Calculated properties

stibnite Sb2S3 (Pnma), Cl on S's site, on the 4c site with 3 Sb neighbours at a mean 2.75 Å / r²SCAN+rVV10 / distance between Cl and its nearest neighbor Sb in the +1 charge state 2.75 Å / off-centre displacement of the Cl atom at charge +1 0.05 Å / distance between Cl and its nearest neighbor Sb in the -1 charge state 2.52 Å / off-centre displacement of the Cl atom at charge -1 0.13 Å